## BeMg3S4 (I-42m)
HSE06 results
mean electron effective mass: 0.42 electron masses

## Sr2LuInTe4 (Cmmm), P2/m order with 62% unlike pairs
r²SCAN results
density: 5.663 g/cm³
mean distance to the nearest neighbour: 3.196 Å

## Na2LiWO3Br3 (R3)
PBEsol results
formation energy: -1.74 eV per atom

## Ga3B2SbN3As3 (P31m), P = 4.5 GPa
PBEsol results
volume: 14.1 Å³ per atom